Computed values

gas-phase bond fission of IrOCl$_4$ yielding IrOCl$_3$ + Cl by B2GP-PLYP-D3(BJ)//ωB97X-D3(BJ) (remark: not checked against measurements) -> BDE at 0 K 1.29 eV
gas-phase reaction BiMe2(SiH3) → BiMe2 + SiH3 by a collision-limit estimate on CCSD(T)//PBE0-D3(BJ) (remark: not checked against measurements) -> upper-bound log10 k(p→∞) at 200 °C, with k in s⁻¹ -6.2, upper-bound log10 k(p→∞) at 300 °C, with k in s⁻¹ -2.0, upper-bound log10 k(p→∞) at 400 °C, with k in s⁻¹ 0.9